{"formula": "alpha-Ta5Si3", "sg": "I4/mcm", "case": "Sn substituting for Ta (11-fold site), 10% Sn", "xc": "DFT (r2SCAN)", "density of states within about 0.4 eV of the Fermi level [states/eV per atom]": 0.365}
{"formula": "InSbTe2", "sg": "P2_1/m", "case": "nanosheet, 2-layer stack", "xc": "r2SCAN+rVV10", "remark": "doubtful", "work function [eV]": 4.01}